{"formula": "ordered Be2ZnS1.5Se1.5", "sg": "P3m1", "xc": "PET-OMAD-S (machine-learned potential)", "elastic stiffness constant C44 [GPa]": 37.43, "Poisson's ratio (Voigt–Reuss–Hill average)": 0.261, "polycrystalline P-wave velocity [km s⁻¹]": 5.830, "transverse elastic wave velocity in the polycrystal [km s⁻¹]": 3.314, "elastic Debye temperature θ_D [K]": 424.5}
{"formula": "Na2H6GeO6", "sg": "R-3", "xc": "SevenNet-l3i5 (machine-learned potential)", "remark": "doubtful: it relaxed to a cell whose proportions differ from the given one's by over 8%", "elastic stiffness constant C44 [GPa]": 20.59, "Poisson's ratio (Voigt–Reuss–Hill average)": 0.326, "polycrystalline P-wave velocity [km s⁻¹]": 3.979, "transverse elastic wave velocity in the polycrystal [km s⁻¹]": 2.023, "elastic Debye temperature θ_D [K]": 327.3}
{"formula": "BeOsSn", "sg": "I4mm", "xc": "MACE-MPA-0 (machine-learned potential)", "elastic stiffness constant C44 [GPa]": 101.0, "Poisson's ratio (Voigt–Reuss–Hill average)": 0.319, "polycrystalline P-wave velocity [km s⁻¹]": 5.277, "transverse elastic wave velocity in the polycrystal [km s⁻¹]": 2.722, "elastic Debye temperature θ_D [K]": 373.6}
{"formula": "BaLaPd2As2", "sg": "P-3m1", "xc": "PET-OMat-S (machine-learned potential)", "elastic stiffness constant C44 [GPa]": 23.45, "Poisson's ratio (Voigt–Reuss–Hill average)": 0.340, "polycrystalline P-wave velocity [km s⁻¹]": 3.805, "transverse elastic wave velocity in the polycrystal [km s⁻¹]": 1.872, "elastic Debye temperature θ_D [K]": 214.6}